DFT results

According to hybrid DFT (HSE06), Ba2La2MnW2O12 (No. 166) has a computed band gap of 2.49 eV.
At the DFT (r2SCAN) level, Fe4CoPtSi2 (P-4m2) shows a computed band gap of 0.00 eV.
At the r2SCAN+rVV10 level, RbCu2P2S6 (No. 2) shows a computed band gap of 0.06 eV.
At the hybrid DFT (HSE06) level, Na3Cd2Cl7 (No. 36) shows a computed band gap of 4.56 eV.
According to hybrid DFT (HSE06), Ca2WO5 (No. 14) has a computed band gap of 4.24 eV.
At the hybrid DFT (HSE06) level, Nd2Fe2O3Se2 (No. 139) (remark: 4f levels left out) shows a computed band gap of 2.89 eV.
At the hybrid DFT (HSE06) level, MgCl2·4H2O (No. 60) shows a computed band gap of 6.96 eV.
According to DFT (r2SCAN), Fr2ReF7 (No. 15) has a computed band gap of 2.14 eV.
At the r2SCAN+U level, K3Ni(CO3)(PO4) (No. 59) shows a computed band gap of 4.35 eV.
At the hybrid DFT (HSE06) level, CsCaCo2Cl8 (No. 2) shows a computed band gap of 0.27 eV.
At the hybrid DFT (HSE06) level, C8H5CuN2O2 (No. 14) shows a computed band gap of 1.88 eV.
At the hybrid DFT (HSE06) level, CoRh2Se6 (No. 12) shows a computed band gap of 0.00 eV.
According to hybrid DFT (HSE06), Na2Mg2SbP (P4mm) has a computed band gap of 1.44 eV.
According to hybrid DFT (HSE06), Rb2LiRuF6 (Fm-3m) has a computed band gap of 2.66 eV.
According to hybrid DFT (HSE06), DyTmAg2Se4 (Cmm2) (remark: 4f levels left out) has a computed band gap of 1.83 eV.
At the hybrid DFT (HSE06) level, KCaPrCl6 (No. 163) (remark: 4f levels left out) shows a computed band gap of 6.36 eV.